Simulation summary

With r2SCAN+rVV10, we obtain for the reaction Zr-O + HBr → Zr-Br + H-O of one molecule with one Zr-O bond in ZrO2 in the amorphous state (once reacted, at one 2.01-Å bond, selected as giving a low product energy, whose attacked Zr carries 7 O and whose leaving O carries 2 Zr set at 146° to the bond) (remark: a learned potential made the glass; other bonds change too; the molecule falls apart with no barrier; the attacked bond doesn't fully break) a partial charge of the attacked zirconium from Bader analysis of 2.69 e, a Bader charge of the leaving oxygen of -1.32 e, a Bader charge of the bromine from the molecule of -0.63 e and an AIM charge on the hydrogen atom being transferred of 0.61 e.